hybrid DFT (HSE06) run on NbTiSi [I4/mmm], on the lattice of ZrTiSi finished: density of states within about 0.2 eV of the Fermi level = 0.496 states/eV per atom